DFT results

Within hybrid DFT (HSE06), a missing gallium atom (v_{Ga}) in sodium gallium oxide Na₈Ga₂O₇ (P2₁/c) (at (0.19, 0.72, 0.15) on a 4e lattice site) (remark: further charges may be stable) is found to have a transition level above valence band (+3/+2) of 0.07 eV, a transition level below conduction band (+3/+2) of 3.91 eV, a transition level above valence band (+2/+1) of 0.52 eV, a transition level below conduction band (+2/+1) of 3.46 eV, a transition level above valence band (+1/-1) of 1.81 eV and a transition level below conduction band (+1/-1) of 2.17 eV.

Within hybrid DFT (HSE06), the yttrium–nitrogen complex (Y_{Al}–Nᵢ) in aluminum nitride AlN is found to have a binding energy (positive if they attract) (Y_Al(+1) + N_i(+2) → Y_Al–N_i(+3)) of 0.30 eV, a binding energy (positive if they attract) (Y_Al(0) + N_i(+2) → Y_Al–N_i(+2)) of 0.20 eV, a binding energy (positive if they attract) (Y_Al(0) + N_i(+1) → Y_Al–N_i(+1)) of 0.06 eV, a binding energy (positive if they attract) (Y_Al(0) + N_i(0) → Y_Al–N_i(0)) of 0.45 eV, a binding energy (positive if they attract) (Y_Al(0) + N_i(-1) → Y_Al–N_i(-1)) of 0.55 eV and a binding energy (positive if they attract) (Y_Al(0) + N_i(-3) → Y_Al–N_i(-3)) of 0.92 eV.

A random alloy of In0.25Ga0.75Se (R3m) was studied in r2SCAN+rVV10, where its mixing energy equals 10.5 meV/atom, its interaction parameter equals 0.112 eV per shared site, its density equals 5.16 g/cm³ and its volume above Vegard's law equals 0.2 %.

Within r2SCAN+rVV10 with HSE06 band edges, a substitutional oxygen impurity at the arsenic site (O_{As}) in barium arsenide Ba₃As₁₄ (P2₁/c) (at (0.39, 0.56, 0.82) on a 4e lattice site) is found to have a unpaired electrons (charge +1) of 0.00, a unpaired electrons (charge 0) of 1 and a unpaired electrons (charge -1) of 0.00.

A substitutional copper impurity at the gallium site (Cu_{Ga}) in gallium nitride GaN was studied in hybrid DFT (HSE06), where its transition level above valence band (+1/0) equals 0.40 eV, its transition level below conduction band (+1/0) equals 2.79 eV, its transition level above valence band (0/-1) equals 1.12 eV, its transition level below conduction band (0/-1) equals 2.08 eV, its transition level above valence band (-1/-2) equals 2.84 eV and its transition level below conduction band (-1/-2) equals 0.36 eV.

The (110) surface of HgCd3Se4 (P-43m) (ending in HgCdSe2 over Cd2Se2, from the bulk band edges) was studied in hybrid DFT (HSE06), where its electron affinity equals 5.14 eV.

The (2 0 1̄) surface plane of yttrium rhodium silicide Y₃RhSi₃ (C2/m) (top layer Y, then YSi) was studied in DFT (r2SCAN), where its outer atoms move out from slab middle (Y) equals -0.06 Å.

Within r2SCAN+rVV10, the (0 1 0) C₄H₁₄CdCl₄N₂ surface (P2₁/c) (top layer Cl, then H) is found to have a tensile surface stress averaged over directions of 0.0 N/m.

the tin telluride Sn₃Te₄ (C2/m) was studied in r2SCAN+rVV10, where its exfoliation energy equals 21.6 meV/Å², its exfoliation energy equals 49 meV/atom, its layer states at Fermi level equals 0.40 per eV per atom, its layer work function equals 4.97 eV and its layer thickness between outermost nuclei equals 10.98 Å.

The lanthanum–strontium complex (La_{Zr}–Sr_{Hf}) in ordered Hf₀.₅Zr₀.₅O₂ (Pc) (modeled as an ordered alloy) was studied in PBE0 (remark: the host may rearrange around La_Zr–Sr_Hf(+1)), where its transition level above valence band (+1/0) equals 1.00 eV.

The (112̄0) surface plane of zinc sulfide ZnS (P3m1) (top layer ZnS, then ZnS) was studied in DFT (r2SCAN), where its tensile surface stress averaged over directions equals 0.2 N/m.

The (010) surface of C16H26Cu2N4O12 (P-1) (ending in H over O (out of HO), 2 H, HO (out of H2O), 4 H (out of 6 H), C, HO (out of H2O) and H, from the bulk band edges) was studied in r2SCAN+rVV10, where its ionization potential equals 5.14 eV.